First-principles data

HSE06 (relaxed in HSE06) run on fluorine substituting for oxygen in amorphous indium gallium zinc oxide (In:Ga:Zn = 3:1:2), O site originally coordinated by four In atoms at 2.08, 2.16, 2.20 and 2.28 Å (remark: a learned potential made the glass; not checked against measurements; one site in one model) finished: energy of reaction of ½F2 with the oxygen vacancy of charge 0 to give a filled site of charge +1 (Fermi level at the bottom of the conduction band, negative if energetically favourable) = -3.94 eV, energy of reaction of ½F2 with the oxygen vacancy of charge +2 to give a filled site of charge +1 (Fermi level at the bottom of the conduction band, negative if energetically favourable) = -4.65 eV
DFT-r2SCAN run on amorphous Ta50C25N25 (remark: not checked against measurements; a learned potential made the glass) finished: density = 13.26 g/cm³, rough bulk modulus = 240 GPa
ωB97X-D3(BJ) run on gaseous GaH3(OMe2), name: (dimethyl ether)trihydridogallium finished: zero-point energy = 2.805 eV
PBE0-D3(BJ)//ωB97X-D3(BJ) run on gas-phase dissociative electron attachment e⁻ + Si(OH)2(OEt)2 → Si(OH)(OEt)2 + OH⁻ (remark: not checked against measurements) finished: 0 K thermochemical threshold energy = 4.06 eV
B3LYP-D4/C-PCM run on third intermediate in the aqueous cleavage of the Si-N bond of Si(OSiH3)2(OH)-NHSiH3 (a cluster model of silicon oxynitride) by F⁻, 3 further explicit waters, etchant at 1 mol/L, associative path; at this point: adduct finished: interatomic distance r(Si-N) for the bond to the departing group = 2.079 Å, silicon–fluorine distance in the new bond = 1.735 Å, ∠(new bond, bond to LG) = 172 deg
rev-vdW-DF2 run on SiI3OC(CH3)(CHC(CH3)(O)) adsorbed on Si-terminated NiSi2(111) (remark: this method missed its lab check on binding energies; a lower, chelated state may have been missed) finished: harmonic free energy of adsorption at 10 Pa and 200 °C = -0.36 eV, harmonic free energy of adsorption at 10 Pa and 300 °C = -0.03 eV, harmonic free energy of adsorption at 10 Pa and 400 °C = 0.29 eV
PBE0-D3(BJ)//ωB97X-D3(BJ) run on gas-phase dissociative ionization e⁻ + Ru(EtCp)Me(CO)2 → Ru(EtCp)(CO)2⁺ (rearranged) + CH3 + 2 e⁻ (remark: not checked against measurements) finished: 0 K thermochemical threshold energy = 8.95 eV
ωB97M-V//ωB97X-D3(BJ) run on electron-induced dipolar dissociation of gaseous ZrH2Cl2 into H⁻ and ZrHCl2⁺ (remark: not checked against measurements) finished: 0 K thermochemical threshold energy = 9.89 eV
HSE06 on r²SCAN geometries run on β-phase Ga2O3 (C2/m) at a doping level of 1.6×10²¹ cm⁻³ (F substituting for 2.78% of the O atoms), dopants: neutral and periodic, site neighbors: 3 Ga (1 tetrahedral), lattice: undoped r2SCAN, site symmetry: m, SOC: off (remark: not checked against measurements; another form is close in energy, and other methods may prefer it) finished: Fermi velocity relative to that of the undoped band, corrected for supercell zone folding = 1.03, spectral weight of the band crossing EF after unfolding = 97 %, F contribution to the band at the Fermi level = 1.2 %, wavefunction weight of the undoped band on the replaced atom at kF = 1.5 %
harmonic transition-state theory on rev-vdW-DF2 run on dissociation of adsorbed Mo(NH2)(OH) into adsorbed MoO(NH2) and H on Mo/N-terminated β-Mo2N(001) (remark: this method missed its lab check on barriers; the program warned about an electronic state) finished: log10(k1/s⁻¹), forward step, T = 200 °C = 6.6, log10(k1/s⁻¹), forward step, T = 300 °C = 7.8, log10(k1/s⁻¹), forward step, T = 400 °C = 8.6
HSE06 at r²SCAN's lattice run on wurtzite GaN [P63mc], Fe on Ga's site next to interstitial H, charge 0, Cs symmetry finished: bond length r(H–N) in the defect centre = 1.018 Å
r²SCAN-D4//ωB97X-D3(BJ) run on gaseous Zn(OH)2, name: dihydroxozinc (remark: not checked against measurements) finished: vertical ionization potential = 10.49 eV, adiabatic ionization energy = 10.30 eV, adiabatic electron affinity (AEA) = 0.30 eV, anion vertical electron detachment energy (VEDE) = 1.50 eV